| Compound | Symmetry | Theory | Result | observed |
|---|---|---|---|---|
| rhombohedral Ba<sub>2</sub>IZn<sub>2</sub> | #166 | r²SCAN+rVV10 | density 5.14 g/cm³; E<sub>hull</sub> (compound itself excluded from the hull) -64 meV/atom; E<sub>coh</sub> per atom 2.69 eV/atom; DOS(E<sub>F</sub>) 0.54 per eV per atom | - |
| NaWB3O8 | P1 | r2SCAN | density 3.66 g/cm³; E<sub>coh</sub> per atom 6.32 eV/atom | - |
| hexagonal BaPt | #194 | r2SCAN | density 9.05 g/cm³; E<sub>hull</sub> (compound itself excluded from the hull) -62 meV/atom; E<sub>coh</sub> per atom 4.75 eV/atom; DOS(E<sub>F</sub>) 0.25 per eV per atom | - |
| monoclinic KP<sub>2</sub>S<sub>6</sub>Sb | #7 | r2SCAN | density 2.68 g/cm³; E<sub>hull</sub> (compound itself excluded from the hull) 11 meV/atom; E<sub>coh</sub> per atom 3.36 eV/atom | - |
| RaMgCl4 | I41/a | r²SCAN+rVV10 | density 3.65 g/cm³; E<sub>hull</sub> (compound itself excluded from the hull) 43 meV/atom; E<sub>coh</sub> per atom 4.01 eV/atom | - |
| SrAsH | R3m | r2SCAN | density 4.05 g/cm³; E<sub>hull</sub> (compound itself excluded from the hull) -14 meV/atom | - |
| LaIBr2 | P21/m | r²SCAN+rVV10 | density 5.31 g/cm³; E<sub>hull</sub> (compound itself excluded from the hull) 1 meV/atom; E<sub>coh</sub> per atom 4.29 eV/atom | - |
| tetragonal BrClLa | #129 | r²SCAN+rVV10 | density 5.25 g/cm³; E<sub>hull</sub> (compound itself excluded from the hull) 39 meV/atom; E<sub>coh</sub> per atom 4.63 eV/atom; DOS(E<sub>F</sub>) 0.31 per eV per atom | - |
| orthorhombic CsP<sub>2</sub>Ru<sub>4</sub> | #65 | PBE | density 7.09 g/cm³; E<sub>hull</sub> (compound itself excluded from the hull) 177 meV/atom; E<sub>coh</sub> per atom 5.24 eV/atom; DOS(E<sub>F</sub>) 0.56 per eV per atom | - |
| AuAlSe2 | R-3m | r²SCAN+rVV10 | density 7.04 g/cm³; E<sub>hull</sub> (compound itself excluded from the hull) 48 meV/atom; E<sub>coh</sub> per atom 3.84 eV/atom | - |
| orthorhombic molybdenum(VI) oxide | #26 | r²SCAN+rVV10 | density 4.38 g/cm³; E<sub>hull</sub> (compound itself excluded from the hull) 25 meV/atom; E<sub>coh</sub> per atom 5.71 eV/atom | MoO3 (orthorhombic, Pnma): density = 4.69 g/cm³, cohesive energy = 2136 kJ/mol, or 5.535 eV per atom (atomization energy at 0 K) |
| CaIn2P2 | P63/mmc | r²SCAN+rVV10 | density 4.50 g/cm³; E<sub>hull</sub> (compound itself excluded from the hull) -68 meV/atom; E<sub>coh</sub> per atom 3.69 eV/atom | - |